compound; symmetry; system; functional; remark; result
MnLaSbO6; P312, No. 149; -; PET-OMat-S (machine-learned potential); -; lowest q = 0 optical phonon frequency ν_opt (minus sign if imaginary) 116.0 cm⁻¹
Ga3CuAs2Se2; P-4m2, No. 115; at 1.5 GPa; PET-MAD-S 1.6 (machine-learned potential); -; lowest q = 0 optical phonon frequency ν_opt (minus sign if imaginary) 57.51 cm⁻¹
InCsH4; F-43m, No. 216; -; DFT-HSE06; -; electron effective mass m* 0.68 m0
TaCs3O2S2; Imm2, No. 44; at 2 GPa; DFT-r2SCAN; without LO-TO splitting; top zone-centre optical mode 858 cm⁻¹